Simulation summary

r²SCAN+rVV10 predicts that the GaN(0001) surface with 3/4 ML OH and 1/4 ML H2O atop Ga, after substitution of Br for 8.6 OH per nm² (1.05 nm² cell) (remark: a rebuilt layer, which a real surface needn't reach; the polar slab has an unscreened field; the starting surface has a lower form) has a mean Bader charge before the modification (surface Ga bonded to 1 Br of the added atoms) of 1.74 e, a mean Bader charge after the modification (surface Ga bonded to 1 Br of the added atoms) of 1.61 e, a mean length of the intact back bonds to N before the modification (surface Ga bonded to 1 Br of the added atoms) of 1.939 Å and a mean length of the intact back bonds to N after the modification (surface Ga bonded to 1 Br of the added atoms) of 1.939 Å.